Relaxed structures from a DFT study of interstitial Cr in GaAl3P4 (P-43m)

They can include metastable forms and reference structures, such as a clean host or a free molecule. Learned potentials proposed many of the starting structures, and made any amorphous part.

A periodic cell (Al18CrGa6P24, charge +3, net moment 3 μB), relaxed in HSE06:
49
Lattice="-5.4726 -5.4726 5.4726 -5.4726 5.4726 5.4726 -5.4726 0 -10.9453" pbc="T T T"
P -6.874 1.361 -6.861
Ga -10.938 -5.466 -5.458
Al -8.273 -2.677 -5.469
Ga -5.516 0.034 -5.501
Al -8.197 2.713 -5.491
Ga -10.916 0.001 -5.44
P -9.574 -4.084 -4.088
P -6.846 -1.358 -4.104
P -9.559 1.388 -4.073
Al -5.47 -2.72 -2.763
Al -10.938 2.795 -2.766
Al -10.996 -2.759 -2.735
Al -8.235 -0.019 -2.735
Al -2.727 0.042 -2.722
Al -5.615 2.595 -2.588
P -12.429 1.489 -1.472
P -4.123 -1.35 -1.396
P -9.616 -1.375 -1.286
P -15.026 -1.348 -1.341
P -6.947 1.292 -1.278
P -9.579 4.12 -1.345
Ga -11.132 0.168 -0.161
Al -8.087 -2.872 -0.147
Ga -5.476 -0.008 0.009
Al -8.233 2.756 0.026
P -4.134 1.391 1.35
P -9.592 -4 1.362
P -12.237 -1.377 1.369
P -6.955 -1.369 1.372
Cr -9.603 -1.344 1.356
P -1.381 -1.333 1.368
P -9.582 1.283 1.373
P -6.861 4.121 1.368
Al -5.514 -2.76 2.75
Al -13.702 -0.012 2.72
Al -2.769 0.011 2.713
Al -5.442 2.793 2.733
Al -8.052 0.155 2.89
P -9.559 -1.369 4.003
P -12.24 1.294 4.009
P -6.836 -4.116 4.115
P -4.151 -1.346 4.067
P -6.753 1.484 4.202
Al -8.184 -2.761 5.459
Ga -10.943 -0.015 5.465
Al -8.235 2.793 5.494
P -6.856 -1.353 6.836
P -9.614 1.391 6.809
Al -8.262 -0.001 8.169

A periodic cell (Al18CrGa6P24, charge +2, net moment 4 μB), relaxed in HSE06:
49
Lattice="-5.4726 -5.4726 5.4726 -5.4726 5.4726 5.4726 -5.4726 0 -10.9453" pbc="T T T"
P -6.834 1.326 -6.867
Al -8.215 -2.625 -5.49
Ga -5.468 -0.01 -5.467
Al -8.219 2.605 -5.486
P -9.59 -4.082 -4.091
P -6.838 -1.357 -4.097
P -9.601 1.325 -4.107
P -4.104 1.36 -4.119
Al -10.919 2.763 -2.797
Al -10.995 -2.704 -2.709
Al -8.207 -0.005 -2.735
Al -2.759 -0.02 -2.748
Al -5.44 2.667 -2.699
P -6.838 -4.1 -1.355
P -9.568 -1.393 -1.387
P -4.122 -1.381 -1.39
P -12.315 1.391 -1.403
P -6.859 1.357 -1.37
P -9.599 4.069 -1.358
Al -8.208 -2.744 0.008
Cr -13.71 -0.025 -0.019
Ga -10.846 -0.007 -0.001
Ga -5.485 -0.025 -0.02
Ga -0.13 -0.024 -0.043
Al -8.206 2.719 0.001
P -4.107 1.35 1.335
P -12.316 -1.399 1.386
P -6.845 -1.378 1.357
P -1.403 -1.391 1.364
P -9.57 1.375 1.384
P -6.853 4.102 1.363
Al -5.485 -2.744 2.709
Al -8.207 -0.02 2.72
Al -2.761 -0.002 2.712
Al -10.96 2.727 2.731
Al -5.53 2.658 2.654
Al -13.687 -0.013 2.844
P -6.87 -4.095 4.065
P -9.588 -1.371 4.081
P -4.129 -1.365 4.067
P -6.858 1.363 4.09
P -4.119 4.071 4.058
Al -8.237 -2.748 5.443
Ga -5.492 -0.008 5.435
Al -8.231 2.732 5.435
Ga -10.955 -0.025 5.458
P -6.842 -1.398 6.796
P -9.601 1.376 6.801
Al -8.222 -0.006 8.071

A periodic cell (Al18CrGa6P24, charge +1, net moment 5 μB), relaxed in HSE06:
49
Lattice="-5.4726 -5.4726 5.4726 -5.4726 5.4726 5.4726 -5.4726 0 -10.9453" pbc="T T T"
P -6.85 1.336 -6.861
Al -8.22 -2.672 -5.487
Ga -5.477 -0.011 -5.478
Al -8.22 2.654 -5.488
P -9.622 -4.073 -4.077
P -6.842 -1.37 -4.106
P -9.592 1.337 -4.114
P -4.105 1.353 -4.121
Al -2.75 -0.019 -2.755
Al -10.916 2.764 -2.791
Al -10.999 -2.708 -2.71
Al -8.21 -0.008 -2.744
Al -5.441 2.681 -2.707
P -6.842 -4.103 -1.372
P -9.567 -1.391 -1.386
P -4.114 -1.38 -1.391
P -12.291 1.399 -1.424
P -6.853 1.35 -1.373
P -9.587 4.085 -1.368
Al -8.21 -2.749 -0.001
Cr -13.695 -0.014 -0.015
Ga -10.874 -0.008 -0.01
Ga -5.483 -0.027 -0.016
Ga -0.093 -0.008 -0.023
Al -8.211 2.72 -0.013
P -4.115 1.352 1.343
P -6.858 4.096 1.346
P -12.291 -1.422 1.397
P -6.854 -1.379 1.36
P -9.573 1.37 1.371
Al -5.485 -2.745 2.715
Al -8.217 -0.019 2.725
Al -2.757 -0.008 2.712
Al -10.954 2.727 2.726
Al -5.529 2.681 2.677
Al -13.688 -0.006 2.794
P -4.148 4.05 4.044
P -6.866 -4.102 4.07
P -9.581 -1.377 4.095
P -4.123 -1.371 4.074
P -6.863 1.353 4.093
Ga -5.489 -0.012 5.446
Al -8.231 2.725 5.444
Al -8.228 -2.752 5.455
Ga -10.956 -0.016 5.456
P -6.852 -1.386 6.81
P -9.598 1.369 6.814
P -6.872 4.082 6.828
Al -8.224 -0.006 8.121

A periodic cell (Al18CrGa6P24, net moment 4 μB), relaxed in HSE06:
49
Lattice="-5.4726 -5.4726 5.4726 -5.4726 5.4726 5.4726 -5.4726 0 -10.9453" pbc="T T T"
P -6.834 1.344 -6.849
Al -8.208 -2.692 -5.475
Ga -5.462 0.003 -5.468
Al -8.209 2.645 -5.475
P -9.611 -4.063 -4.059
P -6.835 -1.359 -4.098
P -9.584 1.345 -4.099
Al -10.907 2.759 -2.775
Al -10.983 -2.713 -2.703
Al -5.474 -2.727 -2.741
Al -8.2 0.008 -2.731
Al -2.736 -0.011 -2.74
Al -5.442 2.701 -2.706
P -6.825 -4.086 -1.361
P -9.564 -1.373 -1.375
P -4.097 -1.372 -1.376
P -12.279 1.411 -1.418
P -6.84 1.361 -1.359
P -9.572 4.102 -1.366
Al -8.209 -2.733 0.001
Cr -13.68 -0.006 -0.004
Ga -10.881 0.021 0.001
Ga -5.471 -0.024 -0.004
Ga -0.061 0.021 -0.01
Al -8.204 2.74 -0.009
P -9.563 -4.107 1.367
P -12.29 -1.418 1.403
P -6.847 -1.371 1.371
P -1.377 -1.372 1.369
P -9.562 1.386 1.381
P -4.103 1.361 1.352
P -6.845 4.106 1.363
Al -5.469 -2.727 2.734
Al -8.209 -0.011 2.735
Al -2.743 0.007 2.725
Al -5.501 2.701 2.7
Al -13.671 0.021 2.793
P -6.853 -4.086 4.084
P -9.572 -1.367 4.106
P -4.106 -1.359 4.091
P -6.852 1.365 4.099
P -4.125 4.055 4.062
Al -8.211 -2.733 5.475
Ga -10.944 -0.01 5.469
Ga -5.479 0.004 5.46
Al -8.206 2.74 5.467
P -6.842 -1.37 6.831
P -9.589 1.386 6.826
Al -8.217 0.021 8.146

A periodic cell (Al18CrGa6P24, charge -1, net moment 3 μB), relaxed in HSE06:
49
Lattice="-5.4726 -5.4726 5.4726 -5.4726 5.4726 5.4726 -5.4726 0 -10.9453" pbc="T T T"
P -6.834 1.348 -6.844
Al -8.207 -2.675 -5.477
Ga -5.464 -0.007 -5.469
Al -8.207 2.68 -5.476
P -9.609 -4.061 -4.067
P -6.833 -1.361 -4.094
P -9.582 1.349 -4.106
Al -10.912 2.763 -2.772
Al -10.977 -2.71 -2.706
Al -5.47 -2.733 -2.739
Al -8.207 0.001 -2.738
Al -2.733 -0.002 -2.742
Al -5.441 2.703 -2.708
P -6.832 -4.088 -1.367
P -9.562 -1.377 -1.373
P -4.098 -1.367 -1.375
P -12.278 1.414 -1.414
P -6.847 1.363 -1.365
P -9.573 4.097 -1.366
Al -8.202 -2.736 0.004
Cr -13.678 0.002 -0.005
Ga -10.891 -0.005 0.002
Ga -5.471 -0.008 -0.005
Ga -0.056 -0.002 -0.012
Al -8.203 2.738 -0.004
P -9.563 -4.107 1.365
P -12.286 -1.412 1.415
P -6.841 -1.366 1.371
P -1.38 -1.376 1.367
P -9.566 1.383 1.375
P -4.096 1.361 1.358
P -6.843 4.111 1.361
Al -5.473 -2.734 2.734
Al -8.21 -0.001 2.733
Al -2.736 0 2.733
Al -5.5 2.703 2.7
Al -13.678 0.005 2.784
P -6.853 -4.089 4.091
P -9.573 -1.36 4.104
P -4.111 -1.36 4.089
P -6.85 1.365 4.099
P -4.133 4.061 4.056
Al -8.215 -2.733 5.47
Ga -10.943 0.006 5.469
Ga -5.48 -0.006 5.463
Al -8.209 2.735 5.463
P -6.844 -1.376 6.833
P -9.582 1.385 6.835
Al -8.21 0.004 8.158

A periodic cell (Al18CrGa6P24, charge +4, net moment 2 μB), relaxed in HSE06:
49
Lattice="-5.4726 -5.4726 5.4726 -5.4726 5.4726 5.4726 -5.4726 0 -10.9453" pbc="T T T"
P -6.849 -1.365 -9.552
P -6.905 1.336 -6.829
Al -8.209 -2.735 -5.639
Ga -5.356 0.118 -5.589
Al -8.242 2.735 -5.478
P -9.538 -4.073 -4.062
P -6.869 -1.409 -4.076
P -9.601 1.371 -4.133
P -4.116 1.341 -4.048
Al -10.943 2.734 -2.773
Al -11.119 -2.738 -2.743
Cr -8.206 -2.732 -2.741
Al -2.71 -0.008 -2.708
Al -8.208 0.157 -2.739
Al -5.472 2.733 -2.707
P -6.882 -4.074 -1.411
P -15.027 -1.368 -1.386
P -9.547 -1.413 -1.4
P -12.3 1.344 -1.43
P -9.596 4.05 -1.351
P -4.071 -1.359 -1.342
P -6.815 1.371 -1.344
Ga -5.455 -0.007 0.008
Al -8.172 2.736 0
Ga -11.054 0.116 0.105
Al -8.206 -2.735 0.161
P -12.29 -1.424 1.343
P -6.813 -1.354 1.388
P -9.51 1.338 1.351
P -4.118 1.375 1.365
P -6.859 4.108 1.378
Al -5.472 -2.744 2.733
Al -13.679 -0.161 2.732
Al -2.776 -0.004 2.703
Al -10.771 2.733 2.737
Al -5.473 2.727 2.732
Al -8.167 -0.004 2.763
P -6.846 -4.066 4.107
P -9.565 -1.368 4.074
P -4.129 -1.356 4.079
P -6.826 1.375 4.102
Ga -5.609 5.341 5.331
Al -8.238 -2.747 5.479
Ga -5.486 -0.005 5.455
Al -8.175 2.726 5.462
Ga -10.801 -0.13 5.605
P -6.87 -1.356 6.806
P -9.568 1.405 6.834
Al -8.231 -0.009 8.174

A periodic cell (Al18CrGa6P24, charge -2, net moment 2 μB), relaxed in HSE06:
49
Lattice="-5.4726 -5.4726 5.4726 -5.4726 5.4726 5.4726 -5.4726 0 -10.9453" pbc="T T T"
Al -8.207 0.003 -8.195
P -6.834 1.371 -6.846
Al -8.212 -2.718 -5.478
Ga -10.938 -0.004 -5.475
Ga -5.476 -0.006 -5.477
Al -8.211 2.717 -5.477
P -9.615 -4.073 -4.064
P -6.838 -1.371 -4.104
P -9.582 1.372 -4.103
Al -8.208 0.002 -2.757
Al -10.926 2.763 -2.754
Al -10.967 -2.706 -2.723
Al -2.734 -0.001 -2.743
Al -5.459 2.707 -2.73
P -6.837 -4.101 -1.372
P -9.554 -1.369 -1.383
P -4.101 -1.371 -1.377
P -12.27 1.395 -1.41
P -6.85 1.361 -1.368
P -9.57 4.108 -1.365
Al -8.204 -2.736 -0.007
Cr -13.677 -0.003 -0.006
Ga -10.901 -0.008 0
Ga -5.47 -0.004 -0.004
Ga -0.033 -0.006 -0.008
Al -8.209 2.74 -0.005
P -9.565 -4.108 1.358
P -12.275 -1.396 1.406
P -6.84 -1.37 1.371
P -1.386 -1.367 1.378
P -9.562 1.378 1.378
P -4.092 1.363 1.361
P -6.842 4.104 1.365
Al -5.465 -2.741 2.741
Al -13.681 0 2.747
Al -8.208 0 2.737
Al -10.951 2.733 2.727
Al -5.485 2.705 2.723
P -6.852 -4.097 4.092
P -9.573 -1.368 4.1
P -4.106 -1.369 4.095
P -6.851 1.364 4.11
P -4.14 4.072 4.057
Al -8.206 -2.73 5.472
Ga -10.944 0.002 5.468
Al -8.21 2.739 5.476
P -6.848 -1.357 6.833
P -9.581 1.375 6.835
Al -8.216 0.004 8.193

A periodic cell (Al18CrGa6P24, charge +6), relaxed in HSE06:
49
Lattice="-5.4726 -5.4726 5.4726 -5.4726 5.4726 5.4726 -5.4726 0 -10.9453" pbc="T T T"
P -6.931 1.354 -6.812
Al -8.25 -2.723 -5.67
Ga -5.289 0.221 -5.666
Al -8.272 2.756 -5.464
P -9.625 1.386 -4.125
P -9.49 -3.991 -3.986
P -6.956 -1.462 -3.994
P -4.145 1.365 -4.034
Al -10.961 2.758 -2.773
Al -11.18 -2.725 -2.748
Cr -8.222 -2.71 -2.726
Al -2.732 0.006 -2.706
Al -8.223 0.219 -2.724
Al -5.491 2.757 -2.68
P -6.961 -3.99 -1.46
P -9.491 -1.466 -1.453
P -12.304 1.367 -1.414
P -4.082 -1.326 -1.311
P -6.823 1.387 -1.321
P -9.614 4.052 -1.332
Ga -5.466 0.014 0.029
Al -8.174 2.757 0.02
Al -8.195 -2.723 0.222
Ga -11.146 0.215 0.207
P -12.307 -1.416 1.356
P -1.407 -1.356 1.408
P -6.811 -1.327 1.41
P -9.516 1.357 1.368
P -4.13 1.385 1.373
P -6.873 4.119 1.402
Al -13.697 -0.178 2.748
Al -2.798 0.01 2.708
Al -5.486 2.717 2.745
Al -5.488 -2.742 2.75
Al -8.174 0.011 2.79
Al -10.739 2.751 2.772
P -6.876 -4.053 4.106
P -9.566 -1.362 4.082
P -4.163 -1.327 4.088
P -6.839 1.387 4.122
Ga -5.73 5.258 5.243
Al -8.248 -2.746 5.496
Ga -5.508 0.014 5.466
Al -8.196 2.723 5.474
Ga -10.708 -0.215 5.72
P -6.889 -1.327 6.811
P -9.574 1.422 6.866
Al -8.24 0.008 8.2
P -9.568 -1.357 9.563

A periodic cell (Al18CrGa6P24, charge +5, net moment 1 μB), relaxed in HSE06:
49
Lattice="-5.4726 -5.4726 5.4726 -5.4726 5.4726 5.4726 -5.4726 0 -10.9453" pbc="T T T"
P -6.852 -1.366 -9.549
P -6.925 1.334 -6.821
Al -8.225 -2.75 -5.644
Ga -5.342 0.143 -5.618
Al -8.251 2.738 -5.469
P -6.869 -1.423 -4.053
P -4.124 1.342 -4.053
P -9.614 1.365 -4.133
P -9.542 -4.055 -4.043
Al -10.944 2.737 -2.772
Al -11.143 -2.744 -2.737
Cr -8.207 -2.725 -2.741
Al -2.702 -0.005 -2.712
Al -8.209 0.171 -2.74
Al -5.474 2.736 -2.707
P -6.879 -4.058 -1.432
P -15.025 -1.369 -1.383
P -9.545 -1.428 -1.419
P -12.296 1.344 -1.425
P -4.066 -1.353 -1.349
P -6.801 1.361 -1.343
P -9.599 4.053 -1.35
Ga -5.436 -0.005 0.009
Al -8.165 2.738 -0.01
Ga -11.066 0.138 0.131
Al -8.189 -2.753 0.167
P -12.289 -1.42 1.343
P -9.489 1.335 1.343
P -6.801 -1.351 1.38
P -4.117 1.379 1.37
P -6.862 4.108 1.373
Al -5.471 -2.759 2.733
Al -13.679 -0.161 2.732
Al -2.778 -0.007 2.704
Al -10.746 2.725 2.732
Al -5.473 2.732 2.732
Al -8.163 -0.006 2.764
P -6.849 -4.063 4.108
P -9.56 -1.37 4.07
P -4.142 -1.351 4.086
P -6.825 1.381 4.098
Ga -5.636 5.316 5.307
Al -8.239 -2.749 5.484
Ga -5.505 -0.004 5.455
Al -8.175 2.726 5.457
Ga -10.773 -0.156 5.628
P -6.875 -1.352 6.814
P -9.565 1.41 6.833
Al -8.24 -0.007 8.178

A periodic cell (Al18CrGa6P24, charge +6, net moment 4 μB), relaxed in HSE06:
49
Lattice="-5.4726 -5.4726 5.4726 -5.4726 5.4726 5.4726 -5.4726 0 -10.9453" pbc="T T T"
P -6.849 -1.337 -9.531
P -6.915 1.348 -6.807
Al -8.213 -2.733 -5.616
Ga -5.385 0.099 -5.568
Al -8.253 2.738 -5.47
P -9.553 -4.063 -4.05
P -6.879 -1.398 -4.059
P -9.619 1.395 -4.108
P -4.141 1.353 -4.047
Al -11.125 -2.736 -2.727
Cr -8.221 -2.721 -2.726
Al -2.733 0.011 -2.702
Al -8.22 0.15 -2.725
Al -10.963 2.74 -2.745
Al -5.486 2.737 -2.714
P -6.896 -4.065 -1.395
P -9.564 -1.403 -1.387
P -15.053 -1.34 -1.356
P -12.306 1.352 -1.401
P -4.084 -1.341 -1.321
P -6.837 1.402 -1.333
P -9.605 4.068 -1.335
Ga -5.474 0.005 -0.007
Al -8.194 2.745 0.021
Ga -11.05 0.1 0.11
Al -8.225 -2.73 0.162
P -12.311 -1.404 1.351
P -6.836 -1.344 1.404
P -9.537 1.356 1.363
P -4.151 1.383 1.397
P -6.878 4.139 1.388
Al -5.478 -2.726 2.737
Al -13.694 -0.146 2.746
Al -2.78 0.003 2.721
Al -5.486 2.773 2.744
Al -8.182 0.012 2.76
Al -10.79 2.741 2.758
P -6.874 -4.052 4.123
P -9.601 -1.341 4.089
P -4.143 -1.349 4.102
P -6.848 1.385 4.128
Ga -5.603 5.395 5.372
Al -8.25 -2.713 5.471
Ga -5.481 -0.005 5.466
Al -8.184 2.756 5.487
Ga -10.835 -0.079 5.6
P -6.898 -1.343 6.834
P -9.576 1.418 6.856
Al -8.237 0.015 8.198

A periodic cell (Al18CrGa6P24, charge +3, net moment 3 μB), relaxed in DD-RSH-CAM with forces of up to 0.12 eV/Å left:
49
Lattice="-5.4726 -5.4726 5.4726 -5.4726 5.4726 5.4726 -5.4726 0 -10.9453" pbc="T T T"
P -6.877 1.364 -6.863
Ga -10.937 -5.464 -5.458
Al -8.276 -2.675 -5.469
Ga -5.517 0.032 -5.501
Al -8.196 2.715 -5.49
Ga -10.914 0.001 -5.437
P -9.572 -4.079 -4.084
P -6.85 -1.361 -4.102
P -9.555 1.394 -4.07
Al -5.468 -2.72 -2.767
Al -10.938 2.798 -2.768
Al -10.997 -2.757 -2.733
Al -8.238 -0.021 -2.735
Al -2.728 0.042 -2.722
Al -5.622 2.586 -2.581
P -12.441 1.501 -1.484
P -4.12 -1.353 -1.401
P -9.612 -1.38 -1.286
P -15.023 -1.35 -1.343
P -6.956 1.287 -1.273
P -9.576 4.118 -1.349
Al -8.079 -2.88 -0.153
Ga -11.141 0.176 -0.171
Ga -5.472 -0.01 0.011
Al -8.237 2.756 0.028
P -9.59 -4 1.364
P -12.236 -1.381 1.371
P -6.955 -1.372 1.374
Cr -9.6 -1.347 1.359
P -1.384 -1.333 1.37
P -9.579 1.281 1.376
P -4.13 1.395 1.352
P -6.866 4.117 1.372
Al -5.514 -2.759 2.75
Al -13.702 -0.014 2.715
Al -2.769 0.012 2.713
Al -5.44 2.795 2.732
Al -8.044 0.161 2.898
P -9.557 -1.372 4.002
P -12.236 1.289 3.998
P -6.839 -4.113 4.112
P -4.149 -1.348 4.063
P -6.749 1.494 4.207
Al -8.183 -2.761 5.459
Ga -10.944 -0.017 5.468
Al -8.236 2.795 5.495
P -6.859 -1.356 6.838
P -9.613 1.394 6.811
Al -8.264 -0.001 8.167

A periodic cell (Al18CrGa6P24, charge +2, net moment 4 μB), relaxed in DD-RSH-CAM:
49
Lattice="-5.4726 -5.4726 5.4726 -5.4726 5.4726 5.4726 -5.4726 0 -10.9453" pbc="T T T"
P -6.837 1.324 -6.87
Al -8.216 -2.621 -5.489
Ga -5.468 -0.009 -5.465
Al -8.218 2.599 -5.487
P -9.6 -4.071 -4.081
P -6.84 -1.359 -4.093
P -9.596 1.323 -4.103
P -4.098 1.359 -4.117
Al -10.91 2.77 -2.802
Al -11.003 -2.697 -2.703
Al -8.204 -0.005 -2.732
Al -2.76 -0.022 -2.749
Al -5.429 2.662 -2.694
P -6.838 -4.095 -1.356
P -9.56 -1.398 -1.389
P -4.121 -1.384 -1.392
P -12.306 1.401 -1.414
P -6.858 1.36 -1.372
P -9.595 4.07 -1.358
Al -8.206 -2.745 0.01
Cr -13.711 -0.027 -0.02
Ga -10.835 -0.007 0
Ga -5.485 -0.025 -0.019
Ga -0.141 -0.023 -0.044
Al -8.205 2.718 0
P -4.108 1.356 1.34
P -12.307 -1.411 1.399
P -6.847 -1.38 1.359
P -1.411 -1.396 1.366
P -9.562 1.38 1.389
P -6.861 4.101 1.36
Al -5.542 2.657 2.65
Al -5.487 -2.745 2.709
Al -8.206 -0.021 2.72
Al -2.763 -0.002 2.71
Al -10.959 2.727 2.73
Al -13.686 -0.01 2.848
P -4.125 4.056 4.047
P -6.878 -4.091 4.06
P -9.582 -1.372 4.081
P -4.127 -1.367 4.063
P -6.863 1.363 4.088
Al -8.239 -2.749 5.444
Ga -5.492 -0.007 5.433
Al -8.232 2.732 5.433
Ga -10.955 -0.026 5.458
P -6.845 -1.398 6.795
P -9.6 1.381 6.801
Al -8.223 -0.005 8.065

A periodic cell (Al18CrGa6P24, charge +1, net moment 5 μB), relaxed in DD-RSH-CAM:
49
Lattice="-5.4726 -5.4726 5.4726 -5.4726 5.4726 5.4726 -5.4726 0 -10.9453" pbc="T T T"
P -6.853 1.336 -6.864
Al -8.22 -2.67 -5.487
Ga -5.476 -0.011 -5.478
Al -8.22 2.653 -5.488
P -9.625 -4.064 -4.069
P -6.844 -1.372 -4.102
P -9.588 1.337 -4.112
P -4.1 1.354 -4.118
Al -2.749 -0.02 -2.755
Al -10.911 2.768 -2.796
Al -11.003 -2.704 -2.707
Al -8.209 -0.008 -2.743
Al -5.436 2.678 -2.703
P -6.843 -4.099 -1.374
P -9.562 -1.393 -1.388
P -4.111 -1.383 -1.394
P -12.288 1.408 -1.433
P -6.855 1.352 -1.375
P -9.583 4.084 -1.37
Al -8.21 -2.749 0
Cr -13.695 -0.014 -0.015
Ga -10.872 -0.008 -0.009
Ga -5.483 -0.028 -0.015
Ga -0.095 -0.007 -0.024
Al -8.212 2.72 -0.013
P -4.113 1.353 1.345
P -6.862 4.094 1.346
P -12.288 -1.43 1.406
P -6.857 -1.382 1.362
P -9.569 1.373 1.375
Al -5.486 -2.744 2.714
Al -8.218 -0.02 2.725
Al -2.758 -0.008 2.711
Al -10.953 2.728 2.726
Al -5.534 2.677 2.673
Al -13.687 -0.004 2.796
P -4.151 4.041 4.035
P -6.871 -4.099 4.066
P -9.577 -1.38 4.095
P -4.121 -1.373 4.071
P -6.868 1.354 4.09
Ga -5.489 -0.012 5.446
Al -8.231 2.725 5.443
Al -8.227 -2.753 5.456
Ga -10.956 -0.016 5.456
P -6.856 -1.388 6.812
P -9.596 1.373 6.816
P -6.876 4.08 6.829
Al -8.225 -0.004 8.119

A periodic cell (Al18CrGa6P24, net moment 4 μB), relaxed in DD-RSH-CAM:
49
Lattice="-5.4726 -5.4726 5.4726 -5.4726 5.4726 5.4726 -5.4726 0 -10.9453" pbc="T T T"
P -6.839 1.345 -6.851
Al -8.209 -2.683 -5.475
Ga -5.461 0.006 -5.465
Al -8.209 2.644 -5.475
P -9.612 -4.056 -4.052
P -6.836 -1.36 -4.094
P -9.579 1.345 -4.097
Al -10.902 2.762 -2.779
Al -10.988 -2.71 -2.698
Al -5.472 -2.725 -2.74
Al -8.196 0.01 -2.729
Al -2.736 -0.014 -2.739
Al -5.434 2.696 -2.701
P -6.825 -4.082 -1.361
P -9.557 -1.377 -1.381
P -4.095 -1.375 -1.377
P -12.278 1.419 -1.425
P -6.84 1.364 -1.359
P -9.571 4.099 -1.364
Al -8.207 -2.732 0.002
Cr -13.68 -0.005 -0.004
Ga -10.871 0.02 0.001
Ga -5.472 -0.028 -0.004
Ga -0.071 0.02 -0.01
Al -8.204 2.739 -0.008
P -9.556 -4.105 1.37
P -12.285 -1.423 1.413
P -6.85 -1.374 1.374
P -1.383 -1.376 1.373
P -9.557 1.39 1.386
P -4.102 1.364 1.352
P -6.85 4.103 1.364
Al -5.47 -2.725 2.732
Al -8.209 -0.014 2.734
Al -2.746 0.01 2.722
Al -5.509 2.695 2.694
Al -13.67 0.02 2.802
P -6.858 -4.083 4.079
P -9.567 -1.37 4.105
P -4.105 -1.36 4.087
P -6.859 1.367 4.096
P -4.13 4.049 4.052
Al -8.211 -2.734 5.475
Ga -10.944 -0.014 5.469
Ga -5.48 0.007 5.457
Al -8.207 2.74 5.466
P -6.843 -1.373 6.829
P -9.589 1.39 6.826
Al -8.217 0.02 8.137

A periodic cell (Al18CrGa6P24, charge -1, net moment 3 μB), relaxed in DD-RSH-CAM:
49
Lattice="-5.4726 -5.4726 5.4726 -5.4726 5.4726 5.4726 -5.4726 0 -10.9453" pbc="T T T"
P -6.836 1.348 -6.848
Al -8.207 -2.668 -5.477
Ga -5.464 -0.006 -5.467
Al -8.208 2.67 -5.476
P -9.611 -4.054 -4.058
P -6.834 -1.364 -4.09
P -9.58 1.347 -4.102
Al -10.905 2.77 -2.778
Al -10.984 -2.702 -2.701
Al -5.468 -2.732 -2.736
Al -8.204 0.002 -2.736
Al -2.735 -0.002 -2.741
Al -5.432 2.695 -2.701
P -6.832 -4.084 -1.366
P -9.554 -1.381 -1.376
P -4.095 -1.368 -1.377
P -12.276 1.42 -1.422
P -6.848 1.365 -1.366
P -9.569 4.095 -1.363
Al -8.2 -2.735 0.007
Cr -13.678 0.001 -0.005
Ga -10.879 -0.003 0.003
Ga -5.471 -0.009 -0.005
Ga -0.066 -0.001 -0.013
Al -8.201 2.736 -0.002
P -9.559 -4.105 1.366
P -12.282 -1.421 1.422
P -6.843 -1.367 1.373
P -1.387 -1.379 1.37
P -9.56 1.388 1.382
P -4.095 1.363 1.359
P -6.847 4.11 1.363
Al -5.475 -2.733 2.731
Al -8.208 -0.001 2.733
Al -2.739 0.001 2.731
Al -5.509 2.695 2.693
Al -13.676 0.007 2.794
P -4.135 4.052 4.047
P -6.859 -4.085 4.085
P -9.569 -1.362 4.101
P -4.11 -1.362 4.084
P -6.855 1.367 4.098
Al -8.217 -2.735 5.469
Ga -10.943 0.003 5.469
Ga -5.48 -0.005 5.461
Al -8.212 2.735 5.461
P -6.848 -1.378 6.83
P -9.584 1.39 6.833
Al -8.213 0.006 8.147

A periodic cell (Al18CrGa6P24, charge +4, net moment 2 μB), relaxed in DD-RSH-CAM:
49
Lattice="-5.4726 -5.4726 5.4726 -5.4726 5.4726 5.4726 -5.4726 0 -10.9453" pbc="T T T"
P -6.853 -1.369 -9.547
P -6.909 1.34 -6.831
Al -8.207 -2.733 -5.638
Ga -5.353 0.121 -5.592
Al -8.241 2.734 -5.477
P -9.554 -4.088 -4.078
P -6.856 -1.397 -4.088
P -9.598 1.374 -4.131
P -4.114 1.346 -4.044
Al -10.942 2.733 -2.772
Al -11.118 -2.737 -2.741
Cr -8.207 -2.734 -2.741
Al -2.713 -0.008 -2.709
Al -8.208 0.155 -2.739
Al -5.474 2.733 -2.708
P -6.867 -4.088 -1.395
P -15.023 -1.372 -1.391
P -9.56 -1.4 -1.387
P -12.303 1.348 -1.433
P -9.592 4.047 -1.353
P -4.068 -1.361 -1.342
P -6.817 1.374 -1.346
Ga -5.455 -0.006 0.009
Al -8.173 2.735 0
Ga -11.056 0.118 0.107
Al -8.208 -2.733 0.16
P -12.294 -1.427 1.347
P -6.815 -1.356 1.389
P -9.507 1.342 1.354
P -4.114 1.378 1.367
P -6.864 4.104 1.383
Al -5.472 -2.742 2.732
Al -13.679 -0.161 2.732
Al -2.776 -0.004 2.705
Al -10.771 2.734 2.736
Al -5.473 2.725 2.732
Al -8.167 -0.003 2.761
P -6.85 -4.062 4.1
P -9.56 -1.372 4.069
P -4.128 -1.358 4.077
P -6.83 1.378 4.099
Ga -5.617 5.335 5.324
Al -8.238 -2.747 5.478
Ga -5.486 -0.004 5.455
Al -8.175 2.726 5.464
Ga -10.794 -0.136 5.611
P -6.873 -1.359 6.807
P -9.563 1.409 6.841
Al -8.227 -0.009 8.175
